Formula	Case	Functional	Si-F Wiberg bond order (bond to the leaving group)	Intrinsic atomic orbital charge on the central Si [e]	Intrinsic atomic orbital charge on the leaving F [e]	Si-O Wiberg bond order (forming bond)
the first transition state in the aqueous cleavage of the Si-F bond of Si(SiH3)3-F (a cluster model of silicon after a halogen's etch) by water	2 further explicit waters, in pure water, associative path; at this point: Si-O forms	ωB97M-V/SMD//B3LYP-D4	0.46	0.71	-0.64	0.42